| formula | symmetry | functional | remark | energy relative to the composition-weighted average of LaOH and YOH in their P4/nmm forms [meV per atom] |
|---|---|---|---|---|
| H$_2$LaO$_2$Y | P4/nmm | DFT (LDA) | doubtful: it includes the strain energy of another functional's geometry | 20.38 |